Task: estimate the r2SCAN+rVV10 result for tetragonal La₈Sb₅Se (I4̄, No. 82).
Answer: Fermi-level density of states 1.10 per eV per atom

Task: estimate the DFT-r2SCAN result for tetragonal AcAu₂In₂ (I4/mmm, No. 139).
Answer: d_NN(Au–Au) 2.76 angstrom, distance between the nearest gold and indium atoms 2.84 angstrom and distance between the nearest actinium and gold atoms 3.45 angstrom

Task: estimate the DFT-r2SCAN result for tetragonal B₄Pu (P4/mbm, No. 127).
Answer: mean Pu Bader volume 18.1 Å^3 and mean B Bader volume 8.3 Å^3

Task: estimate the DFT-r2SCAN result for Zr3RhAl3 (Cmcm).
Answer: worst-axis resistivity scaling figure of merit ρ_0 × λ 33.6 ×10⁻¹⁶ Ω m²

Task: estimate the r2SCAN+rVV10 result for hexagonal LaCmCl₆ (P6̄, No. 174).
Answer: V/N 25 Å3/atom

Q: What does DFT-r2SCAN give for tetragonal Cl₂O₂PrSm (P4mm, No. 99)?
A: The m_e* (∥ ab) is 0.46 m0 and the m_e*[001] is 0.73 m0.

Q: What does DFT-r2SCAN give for orthorhombic IrZr (Cmcm, No. 63)?
A: The worst-axis resistivity scaling figure of merit ρ_0 × λ is 19.8 ×10⁻¹⁶ Ω m².

Q: What does r2SCAN+rVV10 shifted to the HSE06 gap give for orthorhombic HPS₂ (Pna2₁, No. 33)?
A: The a-axis refractive index at 589 nm is 2.24, the b-axis refractive index at 589 nm is 2.50 and the refractive index along the c axis at 589 nm is 2.39.

Q: What does DFT-r2SCAN give for trigonal BiO₆PdSb (P312, No. 149)?
A: The m_e* (∥ ab) is 0.62 m0 and the m_e*[001] is 0.68 m0.

Q: What does DFT-r2SCAN give for orthorhombic CaF₈LaNa₂ (Pmmm, No. 47)?
A: The calculated band gap of the insulating spin channel is 7.42 eV.

Q: What does r2SCAN+U+rVV10 give for triclinic F₁₂MnP₂ (P1̄, No. 2)?
A: The electron effective mass along the a axis is 8.0 m0.

Task: estimate the DFT-r2SCAN result for Sr2Pd3GaAl4 (P-4m2).
Answer: number of 3p electrons per aluminum atom in filled states 2.2 and DOS-weighted average of E − E_F over occupied Al 3p states -2.73 eV

Q: What does DFT-r2SCAN give for cubic BaP₃Pt₃ (Pm3̄n, No. 223)?
A: The distance between the nearest platinum and phosphorus atoms is 2.34 angstrom and the distance between the nearest barium and platinum atoms is 3.70 angstrom.

Q: What does DFT-r2SCAN give for orthorhombic Mg₅Ni₂Sr (Immm, No. 71) (remark: metallic, and in good metals electrons carry most of the heat)?
A: The B/G ratio is 2.00, the longitudinal sound velocity is 4.84 km/s, the speed of sound (transverse waves) is 2.65 km/s, the Debye-averaged speed of sound is 2.96 km/s, the T_Debye is 316 K and the minimum lattice thermal conductivity κ_min is 0.73 W/m-K.

Task: estimate the r2SCAN+rVV10 result for orthorhombic C₁₁H₁₀Cl₂N₂O₉ (P2₁2₁2, No. 18).
Answer: V/N 10 Å3/atom

Q: What does DFT-HSE06 give for rhombohedral H₄STm₂ (R3̄m, No. 166) (remark: 4f levels left out)?
A: The calculated E_gap is 1.8 eV.